## SrCo2Zn9 (space group #141)
r²SCAN results
bare plasma frequency ωpl: 2.42 eV
rms Fermi velocity ⟨v_F²⟩^(1/2): 2.72 ×10⁵ m/s
product of electrical resistivity ρ and carrier mean free path λ: 26.4 ×10⁻¹⁶ Ω m²
ħω_p,min: 2.07 eV
ħω_p (max): 2.57 eV
best-axis ρλ: 24.0 ×10⁻¹⁶ Ω m²

## BPN3H9 (space group #14)
r2SCAN+rVV10 results
B0: 11 GPa

## BaCaMnS3 (space group Pnma)
HSE06 results
calculated minimum direct band gap: 2.68 eV

## CaMo2B6 (space group #71)
r²SCAN results
N(EF): 0.33 per eV per atom

## CaAgZn3 (space group #107)
r²SCAN results
E_f: -0.21 eV atom⁻¹

## C17H10BrNO4 (space group #4)
r2SCAN+rVV10 results
average atomic basin volume of carbon from Bader analysis: 9.9 Å^3
average atomic basin volume of hydrogen from Bader analysis: 6.2 Å^3
average atomic basin volume of oxygen from Bader analysis: 17.7 Å^3
average atomic basin volume of nitrogen from Bader analysis: 6.6 Å^3
average atomic basin volume of bromine from Bader analysis: 38.6 Å^3

## K2NaOI (space group #123)
r2SCAN+rVV10 shifted to the HSE06 gap results
calculated offset of the absorption onset above the band gap: 0.05 eV
photon energy hν at the 10 per micron onset of direct absorption: 4.69 eV
linear absorption coefficient (direct transitions, 589 nm): 0.00 per μm
theoretical maximum power conversion efficiency of a 0.5 μm thick solar cell from direct absorption: 9.2 %

## C9H9ClCuN5 (space group #2)
r2SCAN+rVV10 results
E_f: 0.00 eV atom⁻¹

## Fe3Al2Ge (space group #194)
r²SCAN results
principal EFG component Vzz at the Ge site: -15.7 ×10²¹ V/m²
quadrupole asymmetry parameter for germanium: 0.00
magnitude of the Ge quadrupole coupling constant: 74.6 MHz
highest Ge NQR frequency: 12.4 MHz

## Ba2SnSbSe5 (space group Cmc21)
r2SCAN+rVV10 results
DOS at the Fermi level (SOC included): 0.17 per eV per atom

## DyAlO3 (space group #62)
r²SCAN results
5d orbital population per Dy atom (occupied states): 1.2
VBM-referenced center of mass of the occupied Dy 5d partial DOS: -2.63 eV
3p orbital population per Al atom (occupied states): 0.7
VBM-referenced center of mass of the occupied Al 3p partial DOS: -3.71 eV
2p orbital population per O atom (occupied states): 5.1
VBM-referenced center of mass of the occupied O 2p partial DOS: -2.07 eV

## Rh4ZnSi2 (space group #123)
r²SCAN results
principal EFG component Vzz at the Rh site: 1.34 ×10²¹ V/m²
quadrupole asymmetry parameter for rhodium: 0.73
principal EFG component Vzz at the Zn site: 0.52 ×10²¹ V/m²
quadrupole asymmetry parameter for zinc: 0.00
magnitude of the Zn quadrupole coupling constant: 1.52 MHz
highest Zn NQR frequency: 0.457 MHz

## U3Fe2Ge7 (space group #65)
r²SCAN results
average interband dielectric loss factor ε″ over the 800–2500 nm band: 34

## YMgAu (space group P-62m)
r²SCAN results
wavelength of the reflectance dip: 430 nm
reflectivity at the dip: 53 %

## RbNa2AgF8 (space group P-1)
r²SCAN results
principal EFG component Vzz at the Rb site: 5.61 ×10²¹ V/m²
quadrupole asymmetry parameter for rubidium: 0.94
magnitude of the Rb quadrupole coupling constant: 18.1 MHz
highest Rb NQR frequency: 10.3 MHz
principal EFG component Vzz at the Na site: 0.98 ×10²¹ V/m²
quadrupole asymmetry parameter for sodium: 0.34

## MnSO4 (space group #31)
r2SCAN+U results
E_hull: 11 meV/atom
mass per unit volume: 3.61 g cm⁻³
measured: MnSO4 (α, Cmcm): density = 3.46 g/cm³ (X-ray density, from lattice constants)

## RaCuAmS3 (space group #63)
r²SCAN results
calculated band-gap energy: 0.00 eV

## BiInNbO6 (space group #102)
r²SCAN results
unscreened free-carrier plasma energy ħω_p: 2.26 eV
lowest unscreened intraband plasma energy over electric-field directions: 0.85 eV
lowest-energy plasmon: 1.19 eV
above-plasmon transparency window width: 0.42 eV
solar absorptance αs (opaque): 74 %
visible transmittance T_vis at a film thickness of 10 nm: 67 %

## CrSnS2 (space group #166)
r²SCAN results
total magnetic moment per atom: 0.00 μB per atom

## Li2Fe3SnO8 (space group #9)
r2SCAN+U shifted to the HSE06 gap results
refractive index extrapolated to infinite wavelength: 2.40
ε_inf: 5.76
optical constant n at 589 nm: 2.12
zero-frequency electronic birefringence Δn(0): 0.353
Δn at 589 nm: 0.761
photon energy hν at the 1 per micron onset of direct absorption: 1.55 eV

## Fr3MnH5 (space group I4/mcm)
r2SCAN+rVV10 shifted to the HSE06 gap results
refractive index extrapolated to infinite wavelength: 1.84
ε_inf: 3.38
optical constant n at 589 nm: 1.90
zero-frequency electronic birefringence Δn(0): 0.017
Δn at 589 nm: 0.022
constringence: 16

## C24H26N4S2 (space group P-1)
r2SCAN+rVV10 results
electron effective mass in a direction tilted 7 degrees from the a axis: 1.6 m_e
effective mass of electrons at an angle of 4° to the crystallographic b axis: 18 m_e

## CdSnF6 (space group #148)
r²SCAN results
electron effective mass for density of states calculations: 0.53 m_e
CB effective density of states at room temperature: 9.7e+18 cm⁻³
effective mass of holes: 4.4 m_e
hole density-of-states effective mass: 18 m_e
effective density of states in the valence band at room temperature: 2e+21 cm⁻³
E(VB) − E(VB−1): 0.00 eV

## SrPt4B4 (space group I4/m)
r²SCAN results
reflectance (λ = 450 nm): 48 %
reflectance (λ = 550 nm): 54 %
reflectance (λ = 633 nm): 52 %
reflectance (λ = 650 nm): 52 %

## La3MoO7 (space group #31)
r2SCAN+U results
∂Eg/∂p: 3.2 meV/GPa
calculated volume deformation potential of the band gap aV: -0.32 eV
calculated aV (lowest direct gap): -0.32 eV
relative change in magnetic moment per unit volumetric strain, (dM/M)/(dV/V): 0.17
bulk modulus (K): 99.5 GPa

## Ca3In2Sn4 (space group #12)
r²SCAN results
principal EFG component Vzz at the In site: 7.34 ×10²¹ V/m²
quadrupole asymmetry parameter for indium: 0.56
magnitude of the In quadrupole coupling constant: 137 MHz
highest In NQR frequency: 22.2 MHz

## SrBe3O4 (space group #190)
r²SCAN results
shear modulus μ: 84.9 GPa
Young modulus: 214 GPa
ν: 0.26
mass per unit volume: 3.65 g cm⁻³
bulk modulus (K): 147 GPa
A^U: 0.80

## Pd8Au2In (space group C2/m)
r²SCAN results
unscreened free-carrier plasma energy ħω_p: 4.40 eV
lowest unscreened intraband plasma energy over electric-field directions: 3.94 eV
−ε1/ε2 at 633 nm: 0.55
solar absorptance αs (opaque): 32 %
visible transmittance T_vis at a film thickness of 10 nm: 26 %
hyperbolic window width: 0.00 eV

## Sn4SbAs5 (space group #139)
r²SCAN results
5s-projected local density of states at the Fermi level per eV per tin atom: 0.14
5p-projected local density of states at the Fermi level per eV per tin atom: 0.21
5s-projected local density of states at the Fermi level per eV per antimony atom: 0.076
5p-projected local density of states at the Fermi level per eV per antimony atom: 0.33
4s-projected local density of states at the Fermi level per eV per arsenic atom: 0.028
4p-projected local density of states at the Fermi level per eV per arsenic atom: 0.29

## Y3GaSi (space group #65)
r²SCAN results
nearest-neighbour Si–Si distance: 2.44 Å
nearest-neighbour Ga–Ga distance: 2.57 Å
nearest-neighbour bond length d(Y–Ga): 3.00 Å
nearest-neighbour bond length d(Y–Si): 3.05 Å

## C13H9BCl3N (space group #2)
r2SCAN+rVV10 shifted to the HSE06 gap results
refractive index extrapolated to infinite wavelength: 1.96
ε_inf: 3.82
optical constant n at 589 nm: 2.11
zero-frequency electronic birefringence Δn(0): 0.630
Δn at 589 nm: 0.836
photon energy hν at the 1 per micron onset of direct absorption: 2.63 eV

## YAsO3 (space group #160)
r²SCAN results
principal EFG component Vzz at the O site: 9.03 ×10²¹ V/m²
quadrupole asymmetry parameter for oxygen: 0.21
magnitude of the O quadrupole coupling constant: 5.59 MHz
highest O NQR frequency: 1.66 MHz